We ran B3LYP-D4/C-PCM on the third transition state in the aqueous cleavage of the Si-Si bond of SiH2-Si on an edge of a ten-atom cage cut from silicon and capped with H, as on a (100) face (a cluster model of silicon) by OH⁻ with N(CH3)4⁺ (3 further explicit waters, etchant at 1 mol/L, its parts already together, associative path; at this point: H transfer) and found that its Si–Si(leaving group) distance is 4.223 Å and its magnitude of the unstable-mode frequency is 1315 cm⁻¹. We ran B3LYP-D4/C-PCM on the first intermediate in the aqueous cleavage of the Si-Si bond of SiF-Si at a corner of a ten-atom cage cut from silicon and capped with H, as on a (111) face (a cluster model of silicon) by NH2O⁻ (3 further explicit waters, etchant at 1 mol/L, associative path; at this point: adduct) and found that its Si–Si(leaving group) distance is 2.482 Å, its new Si–O bond length is 1.741 Å and its entering group–reaction centre–leaving group bond angle is 82 degrees. We ran B3LYP-D4/C-PCM on the second transition state in the aqueous oxidation of the Si-Si bond of SiH(OH)2-SiH3 (a cluster model of silicon) by peracetic acid with HF (3 further explicit waters, etchant at 1 mol/L, its parts already together, multistep oxidation; at this point: H transfer) and found that its Si–Si(leaving group) distance is 2.362 Å and its magnitude of the unstable-mode frequency is 565 cm⁻¹. We ran B3LYP-D4/C-PCM on the first transition state in the aqueous oxidation of the Si-Si bond of Si(OH)F-Si on an edge of a ten-atom cage cut from silicon and capped with H, as on a (100) face (a cluster model of silicon) by H2O2 with F⁻ (3 further explicit waters, etchant at 1 mol/L, its parts already together, multistep oxidation; at this point: Si-O forms and 2 H transfers) and found that its Si–Si(leaving group) distance is 2.375 Å, its magnitude of the unstable-mode frequency is 516 cm⁻¹, its silicon–oxygen separation along the forming bond is 1.974 Å and its attack angle relative to the bond to the leaving group is 84 degrees.